Computed values

Si vacancy near the nitrided SiO2/4H-SiC interfaces on both polar faces, 6.4 Å into the 4H-SiC from interface 2, the C face, (000-1), of 4H-SiC against nitrided SiO2, at a site bonded to 4 C
functional: hybrid DFT (HSE06)
remark: one site in one model; the defect moves or rebonds away from this site; this method missed its lab check
vertical transition level for charge +2 to +1 above the VBM of 4H-SiC: 1.74 eV
reorganization energy in the final charge state, q = +2 → +1: 0.39 eV
vertical transition level for charge +1 to +2 above the VBM of 4H-SiC: 0.92 eV
reorganization energy in the final charge state, q = +1 → +2: 0.43 eV
ΔQ between the relaxed geometries of charge states +2 and +1: 0.8 amu^½ Å